Calculated properties

Mo$_3$SnS$_8$ [P$\bar{6}$m2] | GFN1-xTB (tight binding) (remark: doubtful: it relaxed to a cell whose proportions differ from the given one's by over 8%) | elastic tensor component C$_{33}$: 98.88 GPa | elastic tensor component C$_{44}$: 2.03 GPa
ferroelectric LiTaO$_3$ [R3c] | PBEsol | elastic tensor component C$_{33}$: 275.7 GPa | elastic tensor component C$_{44}$: 97.63 GPa [experiment: C33 279.8 GPa (single crystal, constant electric field), C44 96 GPa]
Sc2AlN3 [P-3m1], on the lattice of Sc2GaN3 | PBE | elastic tensor component C$_{33}$: 415.3 GPa | elastic tensor component C$_{44}$: 115.4 GPa | VRH Poisson's ratio: 0.223 | polycrystalline longitudinal elastic wave velocity v$_l$: 9.195 km/s | polycrystalline shear wave velocity: 5.490 km/s | Debye temperature derived from elastic moduli: 814.9 K
Cu2InGaO4 [P-3m1] | PBE+D3 | elastic tensor component C$_{33}$: 386.9 GPa | elastic tensor component C$_{44}$: 20.86 GPa | VRH Poisson's ratio: 0.360 | polycrystalline longitudinal elastic wave velocity v$_l$: 5.503 km/s | polycrystalline shear wave velocity: 2.577 km/s | Debye temperature derived from elastic moduli: 371.0 K